Calculations on monoclinic Cd4STe4Zn (space group No. 8) with PBEsol yield a volume per atom of 30.7 Å^3/atom.

With r2SCAN, we obtain for tetragonal Pb2SeTe3Zn2 (space group No. 115) (pressure: 6 GPa) a volume per atom of 30.2 Å^3/atom.

With PBEsol, we obtain for orthorhombic Br4Fr3K (space group No. 65) (+3% [010] uniaxial strain) a volume per atom of 47.0 Å^3/atom.

Calculations on tetragonal RuTa3 (space group No. 123) (+1.5% equibiaxial strain in (001)) with MACE-MPA-0 (machine-learned potential) yield a volume per atom of 17.4 Å^3/atom.

Calculations on MgYRh2Ga2 (space group P-3m1) with r2SCAN yield a volume per atom of 17.6 Å^3/atom.

Calculations on orthorhombic Ag3Pt5 (space group No. 38) (-1% equibiaxial strain in (001)) with PET-OMat-S (machine-learned potential) yield a volume per atom of 16.1 Å^3/atom.

Calculations on trigonal Co8Nb3Zn (space group No. 156) with PET-OMat-S (machine-learned potential) yield a volume per atom of 12.5 Å^3/atom.

With LDA, we obtain for hexagonal Lu2STe (space group No. 194) a volume per atom of 21.6 Å^3/atom.

Calculations on orthorhombic Ge3Si4Sn (space group No. 38) (pressure: 1 GPa) with r2SCAN yield a volume per atom of 22.5 Å^3/atom.

Calculations on Y2HfIr3 (space group P4/mmm) with PET-MAD-S 1.6 (machine-learned potential) yield a volume per atom of 19.2 Å^3/atom.

With PET-OMat-S (machine-learned potential), we obtain for tetragonal GaN6Sc3Y2 (space group No. 99) (pressure: 5 GPa) a volume per atom of 12.2 Å^3/atom.

With r²SCAN+rVV10, we obtain for orthorhombic Co6CuNi3Ru6 (space group No. 42) a volume per atom of 11.9 Å^3/atom.